Simulation summary

SnHfS3Se [Cm], +1% biaxial strain in the (001) plane by PBE+D3(BJ) → distance from S to its farthest first-shell neighbor 2.661 angstrom, strain along the (001) plane normal -0.555 %
manganese sulfide (MnS) [Cmc21], -0.75% uniaxial strain along [100] by DFT (PBE) → distance from S to its farthest first-shell neighbor 2.380 angstrom, strain averaged over the two transverse directions 0.248 %
PdPtTe2S2 [Pm], -1.6% biaxial strain in the (001) plane by r2SCAN+D3(BJ) → distance from S to its farthest first-shell neighbor 2.586 angstrom, strain along the (001) plane normal 0.620 %
hafnium tin sulfide (HfSnS4) [Cmmm], -1.6% biaxial strain in the (001) plane by DFT (r2SCAN) → distance from S to its farthest first-shell neighbor 2.606 angstrom, strain along the (001) plane normal 1.331 %
hafnium zirconium sulfide (Hf2ZrS6) [C2/m], -4.5% biaxial strain in the (001) plane by PBE+D3(BJ) → distance from S to its farthest first-shell neighbor 2.564 angstrom, strain along the (001) plane normal 3.210 %
tantalum tungsten molybdenum sulfide (TaWMo2S8) [Pmm2] by PBE+D3(BJ) → distance from S to its farthest first-shell neighbor 2.441 angstrom
Li5PS4Cl2 [Amm2], -0.5% biaxial strain in the (001) plane by DFT (r2SCAN) → distance from S to its farthest first-shell neighbor 2.049 angstrom, strain along the (001) plane normal 0.379 %
Sn4Se5S3 [Cm], +1% biaxial strain in the (010) plane by DFT (r2SCAN) → distance from S to its farthest first-shell neighbor 2.613 angstrom, strain along the (010) plane normal -0.444 %
Rb2PtS2 [Immm], +1.5% biaxial strain in the (001) plane by DFT (PBE) → distance from S to its farthest first-shell neighbor 2.410 angstrom, strain along the (001) plane normal -0.732 %
hafnium zirconium tantalum sulfide (HfZrTa2S8) [P2/m], -2% uniaxial strain along [010] by PBE+D3(BJ) → distance from S to its farthest first-shell neighbor 2.552 angstrom, strain averaged over the two transverse directions 0.308 %
RbSO2F [P21/m], +1% biaxial strain in the (001) plane by DFT (PBEsol) → distance from S to its farthest first-shell neighbor 1.477 angstrom, strain along the (001) plane normal -0.476 %
niobium tungsten sulfide (NbWS4) [Cm], +2.4% biaxial strain in the (100) plane by PBE+D3(BJ) → distance from S to its farthest first-shell neighbor 2.490 angstrom, strain along the (100) plane normal -0.790 %
W2SSe3 [P2/m], +2% biaxial strain in the (001) plane by PBE+D3(BJ) → distance from S to its farthest first-shell neighbor 2.427 angstrom, strain along the (001) plane normal -0.735 %
PtSn2S5Se [Cm], +1% biaxial strain in the (100) plane by PBE+D3(BJ) → distance from S to its farthest first-shell neighbor 2.615 angstrom, strain along the (100) plane normal -0.384 %
W2Mo2S7Se [Cm], +1.2% biaxial strain in the (100) plane by PBE+D3(BJ) → distance from S to its farthest first-shell neighbor 2.420 angstrom, strain along the (100) plane normal -0.401 %
Zn5S3Te2 [C2], +1% uniaxial strain along [010] by DFT (PBEsol) → distance from S to its farthest first-shell neighbor 2.362 angstrom, strain averaged over the two transverse directions -0.363 %
Bi2Na2S3Se [Imm2], -0.8% uniaxial strain along [001] by DFT (PBE) → distance from S to its farthest first-shell neighbor 3.118 angstrom, strain averaged over the two transverse directions 0.082 %
molybdenum tin sulfide (MoSnS4) [Cmmm], at 1 GPa by DFT (r2SCAN) → distance from S to its farthest first-shell neighbor 2.892 angstrom, volume change -1.071 %
Cu2GaAlS4 [I-4], +1.5% biaxial strain in the (001) plane by DFT (PBE) (remark: doubtful) → distance from S to its farthest first-shell neighbor 2.341 angstrom
lithium copper zirconium sulfide (LiCuZrS3) [Cmcm], +1.5% biaxial strain in the (001) plane by DFT (PBE) → distance from S to its farthest first-shell neighbor 2.333 angstrom, strain along the (001) plane normal -0.398 %
K2Au4CdS4 [Ibam], +1% biaxial strain in the (010) plane by DFT (PBE) → distance from S to its farthest first-shell neighbor 2.329 angstrom
sodium lithium sulfide (Na2LiS3) [Amm2], +1% biaxial strain in the (001) plane by DFT (PBEsol) → distance from S to its farthest first-shell neighbor 2.154 angstrom, strain along the (001) plane normal -0.646 %
Cu4O2SeS [P2], -1.5% biaxial strain in the (001) plane by DFT (PBEsol) (remark: doubtful) → distance from S to its farthest first-shell neighbor 2.272 angstrom, strain along the (001) plane normal 1.229 %
tin platinum sulfide (SnPtS4) [P2/m], +2% biaxial strain in the (001) plane by PBE+D3(BJ) → distance from S to its farthest first-shell neighbor 2.593 angstrom, strain along the (001) plane normal -0.780 %
CoSO4 [Cmcm], +2.4% biaxial strain in the (100) plane by DFT (r2SCAN) → distance from S to its farthest first-shell neighbor 1.498 angstrom, strain along the (100) plane normal -1.384 %
Cs4H4Se3SO16 [P1] by DFT (PBEsol) → distance from S to its farthest first-shell neighbor 1.577 angstrom
In2GaS3 [Immm], -1.5% biaxial strain in the (001) plane by DFT (PBE) → distance from S to its farthest first-shell neighbor 2.819 angstrom, strain along the (001) plane normal 1.272 %
Sn4Pb2S3Se3 [Pm], -1% uniaxial strain along [001] by DFT (PBE) → distance from S to its farthest first-shell neighbor 3.164 angstrom
zirconium sulfide (ZrS2) [P21/c], +1.6% biaxial strain in the (010) plane by DFT (PBEsol) → distance from S to its farthest first-shell neighbor 2.668 angstrom, strain along the (010) plane normal -1.232 %
Mo4SSe7 [Pm], -1.5% biaxial strain in the (001) plane by r2SCAN+D3(BJ) → distance from S to its farthest first-shell neighbor 2.401 angstrom, strain along the (001) plane normal 0.672 %
Ta4S3Se5 [Pm], +0.5% biaxial strain in the (001) plane by PBE+D3(BJ) → distance from S to its farthest first-shell neighbor 2.484 angstrom, strain along the (001) plane normal -0.209 %
manganese tin sulfide (Mn2SnS4) [Cmmm], -1.2% biaxial strain in the (001) plane by DFT (PBEsol) → distance from S to its farthest first-shell neighbor 2.557 angstrom, strain along the (001) plane normal 0.652 %